Simulation summary

Formula & Space group & System & Functional & Remark & Result \\
\hline
TaCo & P63/mmc & - & r2SCAN meta-GGA & - & density of states within about 0.4 eV of the Fermi level 1.107 states/eV per atom \\
MAX-phase CGaTi$_2$ & - & substitutional antimony on the gallium site, substituted fraction x = 1/8 & r2SCAN meta-GGA & - & density of states within about 0.4 eV of the Fermi level 0.335 states/eV per atom \\
BaLaTe$_2$ & R$\bar{3}$m & - & r2SCAN+SOC & doubtful & density of states within about 0.4 eV of the Fermi level 0.497 states/eV per atom \\
HfAuIn & P-6m2 & - & DFT (PBEsol) & doubtful & density of states within about 0.4 eV of the Fermi level 0.470 states/eV per atom \\
BaLa2Co & R3m & - & r2SCAN meta-GGA & - & density of states within about 0.4 eV of the Fermi level 1.004 states/eV per atom \\
FePt$_{14}$Ta & P4/mmm & - & r2SCAN+rVV10 & - & density of states within about 0.4 eV of the Fermi level 0.928 states/eV per atom; spin polarisation near the Fermi level -2.43 %; largest spin moment on one atom 3.603 μB \\
C11b Cr2Al & I4/mmm & Cu substituting for Cr, 1 in 18 & r2SCAN meta-GGA & - & density of states within about 0.4 eV of the Fermi level 0.667 states/eV per atom \\
AsB$_3$In$_3$P$_5$ & P3m1 & - & AM05 & - & density of states within about 0.4 eV of the Fermi level 0.133 states/eV per atom \\